Computed values

## Ti2Pt2GeSi (P-4m2), -1.2% biaxial strain in the (001) plane
DFT-r2SCAN results
a: 4.127 angstrom
c-axis length: 6.001 angstrom
ρ: 9.531 g/cm^3
average distance from each atom to its closest neighbor: 2.543 angstrom
minimum distance from Ge to its nearest neighbors: 2.576 angstrom
largest Ge–ligand distance in the first coordination shell: 2.576 angstrom

## CaAuZn2Si (I4mm)
DFT-r2SCAN results
a: 4.125 angstrom
c-axis length: 10.96 angstrom
ρ: 7.048 g/cm^3
average distance from each atom to its closest neighbor: 2.602 angstrom
minimum distance from Ca to its nearest neighbors: 3.160 angstrom
largest Ca–ligand distance in the first coordination shell: 3.536 angstrom

## MgAg2Cu (I4/mmm), +2.4% biaxial strain in the (110) plane
DFT-r2SCAN results
a: 4.070 angstrom
c-axis length: 7.943 angstrom
ρ: 7.668 g/cm^3
average distance from each atom to its closest neighbor: 2.816 angstrom
minimum distance from Mg to its nearest neighbors: 2.816 angstrom
largest Mg–ligand distance in the first coordination shell: 2.939 angstrom

## CH₄ (C2/c), at 6 gigapascals
HSE06+D3 results
a: 6.388 angstrom
unit-cell edge length b: 3.386 angstrom
c-axis length: 6.394 angstrom
ρ: 0.895 g/cm^3
average distance from each atom to its closest neighbor: 1.082 angstrom
minimum distance from H to its nearest neighbors: 1.081 angstrom

## BiSeBr (P6₃mc)
HSE06+D3 results
a: 4.134 angstrom
c-axis length: 13.11 angstrom
ρ: 6.296 g/cm^3
average distance from each atom to its closest neighbor: 2.905 angstrom
expt.: BiSeBr (Pnma): density 6.94 g/cm³ (298 K, X-ray)

## Lu₂Se₃ (R3̄c)
DFT-r2SCAN results
a: 7.005 angstrom
c-axis length: 19.08 angstrom
ρ: 7.210 g/cm^3
average distance from each atom to its closest neighbor: 2.772 angstrom
minimum Lu–neighbor distance d_min: 2.772 angstrom

## KTe (Pbam), -1.6% biaxial strain in the (001) plane
DFT-r2SCAN results
a: 5.534 angstrom
unit-cell edge length b: 10.65 angstrom
c-axis length: 4.775 angstrom
ρ: 3.935 g/cm^3
average distance from each atom to its closest neighbor: 3.143 angstrom
minimum distance from Te to its nearest neighbors: 2.854 angstrom

## ZrScN₂ (P4/mmm)
DFT-r2SCAN results
a: 3.212 angstrom
c-axis length: 4.533 angstrom
ρ: 5.829 g/cm^3
average distance from each atom to its closest neighbor: 2.266 angstrom
minimum distance from N to its nearest neighbors: 2.266 angstrom
largest N–ligand distance in the first coordination shell: 2.271 angstrom

## PdCoNb₄Ti₆ (I4/mmm), ε_biax = +1.5% in the (110) plane
DFT-PBEsol results
a: 4.409 angstrom
c-axis length: 19.72 angstrom
ρ: 7.144 g/cm^3
average distance from each atom to its closest neighbor: 2.727 angstrom
minimum distance from Pd to its nearest neighbors: 2.673 angstrom
largest Pd–ligand distance in the first coordination shell: 2.673 angstrom

## CuNiTi₄ (P4/mmm)
DFT-r2SCAN results
a: 2.959 angstrom
c-axis length: 10.16 angstrom
ρ: 5.853 g/cm^3
average distance from each atom to its closest neighbor: 2.645 angstrom

## AgScSe₂ (P3̄m1), at 3 gigapascals
DFT-PBEsol results
a: 3.807 angstrom
c-axis length: 6.394 angstrom
ρ: 6.430 g/cm^3
average distance from each atom to its closest neighbor: 2.699 angstrom
minimum distance from Ag to its nearest neighbors: 2.757 angstrom
largest Ag–ligand distance in the first coordination shell: 2.757 angstrom
expt.: AgScSe2 (orthorhombic, AgErSe2 type, P212121) at ambient pressure: density 5.33 g/cm³ (X-ray density)

## Cd2I3Cl3 (C2), +1% biaxial strain in the (001) plane
DFT-PBEsol results
a: 12.74 angstrom
unit-cell edge length b: 6.545 angstrom
c-axis length: 10.23 angstrom
ρ: 3.461 g/cm^3
average distance from each atom to its closest neighbor: 2.572 angstrom
minimum distance from Cl to its nearest neighbors: 2.489 angstrom

## cotunnite HfO₂, ε_biax = +1.2% in the (001) plane
DFT-r2SCAN results
a: 5.607 angstrom
unit-cell edge length b: 3.356 angstrom
c-axis length: 6.404 angstrom
ρ: 11.60 g/cm^3
average distance from each atom to its closest neighbor: 2.130 angstrom
minimum distance from Hf to its nearest neighbors: 2.129 angstrom
expt.: unstrained HfO2 (phase not stated): density 10.108 g/cm³ (X-ray diffraction)

## ordered Mo₀.₅W₀.₅Se₁.₇₅S₀.₂₅ (Cm)
r2SCAN+D3(BJ) results
a: 26.57 angstrom
unit-cell edge length b: 3.282 angstrom
c-axis length: 5.684 angstrom
ρ: 7.848 g/cm^3
average distance from each atom to its closest neighbor: 2.495 angstrom
interaxial angle β in the conventional cell: 102.3 deg

## Pt₂PdFe (P4/mmm), under uniaxial strain of -0.75% in the [110] direction
DFT-r2SCAN results
a: 3.873 angstrom
c-axis length: 3.882 angstrom
ρ: 15.76 g/cm^3
average distance from each atom to its closest neighbor: 2.727 angstrom
minimum distance from Fe to its nearest neighbors: 2.727 angstrom
largest Fe–ligand distance in the first coordination shell: 2.749 angstrom

## AgAlSeTe (I212121)
DFT-r2SCAN results
a: 6.109 angstrom
unit-cell edge length b: 6.304 angstrom
c-axis length: 11.45 angstrom
ρ: 5.144 g/cm^3
average distance from each atom to its closest neighbor: 2.538 angstrom